Calculated properties

compound  symmetry  method  result
FeMnO6Sb  P42nm  r2SCAN+U  E_above_hull 8 meV per atom; crystal density 5.79 g/cm³; formation energy with SOC -1.728 eV atom⁻¹
C16H12Cl2N4Zn  P-1  r2SCAN+rVV10  electron density-of-states effective mass 3.9 m_e; CB effective density of states at 300 K 1.9e+20 cm^-3; splitting between the lowest and second-lowest conduction bands 0.14 eV; effective mass (holes) 8.0 m_e; DOS effective mass m*_DOS (holes) 9.0 m_e; Nv at 300 K 6.8e+20 cm^-3
C3Hf4Nb2P3  C2/c  DFT (r2SCAN)  average atomic basin volume of hafnium from Bader analysis 11.9 Å^3; average atomic basin volume of niobium from Bader analysis 12.7 Å^3; average atomic basin volume of carbon from Bader analysis 13.7 Å^3; average atomic basin volume of phosphorus from Bader analysis 20.3 Å^3
Eu3B2S6  C2/c  hybrid DFT (HSE06)  theoretical band gap Eg 1.73 eV
Hf2Te4V  C2/m  r2SCAN+rVV10  abs(m_spin) on V (SOC) 2.32 μB
As3Ge  R-3m  r2SCAN+rVV10  ΔEf 0.03 eV atom⁻¹
AgPdPtSc  Pmmm  DFT (r2SCAN)  imaginary dielectric function ε2 (interband only) at 0.5 eV 6.1; imaginary dielectric function ε2 (interband only) at 0.75 eV 18; imaginary dielectric function ε2 (interband only) at 1 eV 25; imaginary dielectric function ε2 (interband only) at 1.25 eV 34; imaginary dielectric function ε2 (interband only) at 1.5 eV 39; imaginary dielectric function ε2 (interband only) at 2 eV 37
CsHBrF  Pm  r2SCAN+rVV10  ΔEf -1.85 eV atom⁻¹
RhRu  P-6m2  DFT (r2SCAN)  unscreened plasma frequency 7.73 eV; root-mean-square Fermi velocity 5.46 ×10⁵ m/s; resistivity–mean free path product (ρλ) 4.86 ×10⁻¹⁶ Ω m²; smallest intraband plasma frequency 7.16 eV; maximum plasma energy ħω_p 8.00 eV; ρ × λ (best axis) 4.70 ×10⁻¹⁶ Ω m²
CaTaNb2O8  Cmmm  DFT (r2SCAN)  PDOS(EF) of calcium 3d orbitals per eV per atom of Ca 0.002; PDOS(EF) of tantalum 5d orbitals per eV per atom of Ta 0.048; PDOS(EF) of niobium 4d orbitals per eV per atom of Nb 0.12; PDOS(EF) of oxygen 2p orbitals per eV per atom of O 0.006
B4CuHo2O10  P21/c  DFT (r2SCAN)  ΔEf -2.87 eV atom⁻¹
Ge7Ru2Y3  Cmmm  DFT (r2SCAN)  reflectance at 450 nm 52 %; reflectance at 550 nm 51 %; reflectance at 633 nm 52 %; reflectance at 650 nm 51 %
B7Mg  Imma  DFT (r2SCAN)  me* along b 0.38 m_e; effective mass of electrons along the crystallographic a axis 0.63 m_e; electron effective mass along the c axis 1.7 m_e
VOF2  Cc  hybrid DFT (HSE06)  theoretical smallest direct band-gap energy Eg,dir 3.27 eV
C6Hf5Ta  C2/m  DFT (r2SCAN)  stiffness coefficient c44 217 GPa; stiffness coefficient c55 215 GPa; stiffness coefficient c66 209 GPa; stiffness coefficient c15 -9.7 GPa; stiffness coefficient c25 10.4 GPa; stiffness coefficient c35 0.2 GPa
I4PuTl  C2/m  r2SCAN+rVV10  abs(m_spin) on Pu (SOC) 4.75 μB
Fe3H6NaO14S2  C2  r2SCAN+U  theoretical band gap Eg 2.56 eV
IrO7Sc3  C2221  DFT (r2SCAN)  average net Bader charge per Sc atom 2.13 e; average net Bader charge per Ir atom 2.12 e; average net Bader charge per O atom -1.22 e
Ca2IrNi3Si4  P-4m2  DFT (r2SCAN)  unscreened plasma frequency 4.35 eV; root-mean-square Fermi velocity 5.51 ×10⁵ m/s; resistivity–mean free path product (ρλ) 14.9 ×10⁻¹⁶ Ω m²; smallest intraband plasma frequency 2.45 eV; maximum plasma energy ħω_p 5.04 eV; ρ × λ (best axis) 11.0 ×10⁻¹⁶ Ω m²
IrLaSn2  Cmcm  DFT (r2SCAN)  absorption cross section per particle volume (C_abs/V) for a small sphere immersed in water, 400 to 700 nm 17 μm²/μm³; absorption cross section per particle volume (C_abs/V) for a small sphere immersed in water, 700 to 1350 nm 8.3 μm²/μm³
LiO3SrTl  P21/m  r2SCAN+SOC  Eg (r2SCAN+SOC) 1.68 eV
B2Fe5Ta2V  P4/mbm  DFT (r2SCAN)  abs(m_spin) on V (SOC) 0.61 μB; total spin moment (SOC included) 0.37 μB per formula unit
AgCl6U  C2/m  r2SCAN+rVV10 shifted to the HSE06 gap  theoretical absorption onset relative to the band gap 0.06 eV; direct absorption onset at α = 10 μm⁻¹ 2.69 eV; direct absorption coefficient at 589 nm 0.00 per μm; ideal solar cell efficiency for a 0.5 μm thick absorber with direct absorption only 11.4 %
Ir3Rh3Zr2  Pmmm  DFT (r2SCAN)  average net Bader charge per Zr atom 1.81 e; average net Bader charge per Rh atom -0.45 e; average net Bader charge per Ir atom -0.76 e